Formula  Symmetry  Case  Functional  Mean distance to the nearest neighbour [Å]  Shortest distance from C to its first shell of neighbours [Å]  Longest distance from C to its first shell of neighbours [Å]
Ti3AlC  Pm-3m  +2.25% uniaxial strain along [110], other dimensions held  DFT-r2SCAN  2.266  2.084  2.107